DFT results

* amorphous SiO₂ surface bearing 4.1 OH groups per nm², reaction O-[C5H15N2Si]* + HfCl4 → O-HfCl3* + [C5H15N2Si]Cl at a full inhibitor layer of tris(dimethylamino)(methyl)silane (bound by SiMe(NMe2)3 + H* → SiC5H15N2* + C2H7N; 1.4 per nm²), less one molecule per cell,, lateral cell area: 1.45 nm²: r2SCAN+rVV10 (remark: not checked against measurements; one patch of a glass that a learned potential made; the slab has a lower form) apparent barrier (transition state vs. separated reactants) 0.39 eV, transition-state energy relative to the adsorbed state 1.87 eV, ΔE_rxn (separated reactants → adsorbed products) -0.49 eV, reaction energy from the separated reactants to the separated products 0.58 eV